Calculated properties

* C2N3Nb5 in Immm, under biaxial strain of -2.4% in the (001) plane: PBE DOS within ~0.2 eV of EF 0.389 states/eV per atom, strain-induced change in total energy 21.94 meV/atom, mean in-plane stress σ∥ (positive = tensile) -12.95 GPa